{"compound": "monoclinic zirconia", "system": "substitutional niobium on the zirconium site next to substitutional magnesium on the zirconium site (Nb_Zr–Mg_Zr), charge -1", "method": "r2SCAN", "remark": "such values missed their lab check", "initial-state O 1s BE shift vs. pristine bulk (one atom at 2.9 Å from the defect center, highest-valued of 3 distinct environments there) [eV]": -0.45, "defect-induced change in the 1s binding energy of one oxygen atom 3.0 Å from the center of the defect (initial-state model, relative to the perfect crystal) [eV]": -0.03, "defect-induced change in the 1s binding energy of one oxygen atom 3.2 Å from the center of the defect (initial-state model, relative to the perfect crystal) [eV]": 0.17, "defect-induced change in the 1s binding energy of one oxygen atom 3.6 Å from the center of the defect (initial-state model, relative to the perfect crystal) [eV]": 0.15, "defect-induced change in the 1s binding energy of one oxygen atom 3.9 Å from the center of the defect (initial-state model, relative to the perfect crystal) [eV]": -0.65, "oxygen 1s initial-state core-level shift (CLS) in binding energy with respect to the pristine crystal, for the one atom with the lower value among 2 inequivalent types 4.1 Å from the center of the defect [eV]": -0.65}
{"compound": "A-type lanthanum oxide", "system": "substitutional germanium on the lanthanum site next to substitutional fluorine on the oxygen site (Ge_La–F_O), charge 0, on the O site with 4 La at 2.37 to 2.45 Å", "method": "r2SCAN", "remark": "such values missed their lab check", "average change in oxygen 1s binding energy from its perfect-crystal value for 2 atoms 2.5 Å from the defect center (initial-state approximation) [eV]": 0.53, "average change in oxygen 1s binding energy from its perfect-crystal value for 2 atoms 3.0 Å from the defect center (initial-state approximation) [eV]": -0.26, "defect-induced change in the 1s binding energy of one oxygen atom 3.3 Å from the center of the defect (initial-state model, relative to the perfect crystal) [eV]": -0.27, "defect-induced change in the 1s binding energy of one oxygen atom 3.6 Å from the center of the defect (initial-state model, relative to the perfect crystal) [eV]": 0.58, "average change in oxygen 1s binding energy from its perfect-crystal value for 2 atoms 3.9 Å from the defect center (initial-state approximation) [eV]": 0.03, "oxygen 1s initial-state core-level shift (CLS) in binding energy with respect to the pristine crystal, for the one atom with the lower value among 2 inequivalent types 4.0 Å from the center of the defect [eV]": -0.01}